Calculated properties

Compound & Space group & Theory & Magnetic moment per atom [Bohr magnetons per atom] \\
\hline
Pb$_{3}$C$_{12}$ClF$_{5}$ & P1 & r2SCAN meta-GGA & 0.00 \\